Calculated properties

| Crystal | Case | Theory | Wiberg bond index (WBI) for the Si-As bond to the departing group | q_IAO(central Si) [e] | IAO charge on the leaving As [e] | Si-O Wiberg bond order (forming bond) |
|---|---|---|---|---|---|---|
| first transition state in the aqueous cleavage of the Si-As bond of SiH2(OH)-AsH2 (a cluster model of arsenic-doped silicon) by water | 3 further explicit waters, in pure water, direct path with no adduct; at this point: Si-O forms, Si-As breaks and H transfer | ωB97M-V/SMD//B3LYP-D4 | 0.22 | 1.31 | -0.67 | 0.66 |
| first transition state in the aqueous oxidation of the Si-As bond of SiH2(OH)-AsH2 (a cluster model of arsenic-doped silicon) by H2O2 | 3 further explicit waters, etchant at 1 mol/L, multistep oxidation; at this point: Si-O forms and H transfer | ωB97M-V/SMD//B3LYP-D4 | 0.78 | 1.06 | -0.27 | 0.36 |